## c-Si, cobalt substitutional (Co_Si), neutral, 1 unpaired electron
HSE results
remark: rough, as its electronic state depends on the k-points
shortest Co–Si interatomic distance: 2.33 Å
bond-stretching force constant k between Co and its nearest Si neighbor: 7.0 eV/Å²
d(Co–Si) for the 2nd–4th nearest Si atoms: 2.34 Å
k_stretch(Co–Si) for the 2nd–4th closest Si atoms to Co: 5.2 eV/Å²

## 3C-SiC, cobalt on the carbon site (Co_C), charge +1, Co relaxed off the site, like an interstitial beside a vacancy
r²SCAN results
Co–Si distance for the 3 nearest Si atoms among the neighbors of Co and of its initial site: 2.08 Å
Co–Si bond-stretching force constant k (3 closest Si among the neighbours of Co and of its original site): 13.0 eV/Å²
Co–C distance for the 3 nearest C atoms among the neighbors of Co and of its initial site: 2.19 Å
Co–C bond-stretching force constant k (3 closest C among the neighbours of Co and of its original site): 3.3 eV/Å²
cobalt–silicon separation for the 4th closest Si in the combined coordination environment of Co and its unrelaxed site: 3.10 Å
k_stretch(Co–Si) for the 4th closest Si to Co among those adjacent to it or to its initial site: -3.4 eV/Å²